DFT results

Q: What does DFT-LDA give for Ag4AsI (I4/mmm)?
A: The formation enthalpy is 0.3 eV atom⁻¹.

Q: What does HSE06@PBE give for Sr3Sb4 (Fdd2)?
A: The computed Eg (direct) is 0.917 eV.

Q: What does r2SCAN meta-GGA give for příbramite (CuSbSe2) (Pnma) (+3% biaxial strain in the (001) plane, other dimensions held)?
A: The electron effective mass m* is 0.34 m_0.

Task: estimate the r2SCAN meta-GGA result for InAl5P2As4 (Pmm2).
Answer: hole effective mass (harmonic mean over directions) 0.288 m_0